Simulation summary

r2SCAN gives an O atom (bonded to 2 In and 1 Ga; 3.18 Å from the defect) at an O vacancy (charge +2; the missing O was bonded to 2 In, 1 Ga and 1 Zn; nearest metals Zn at 1.9 Å, In at 2.3 Å, In at 2.5 Å, Ga at 2.5 Å and Ga at 3.6 Å) in amorphous indium gallium zinc oxide with an atomic ratio of In:Ga:Zn = 10:1:1 (remark: not checked against measurements; a learned potential made the glass; without the cell's charged background, about 0.2 eV higher per unit of positive charge; with the core hole its sign may differ) an initial-state O 1s binding-energy shift (relative to its element's mean in the defect-free film) of 0.07 eV and an initial-state O 1s binding-energy shift (relative to the same atom without the defect) of 0.08 eV.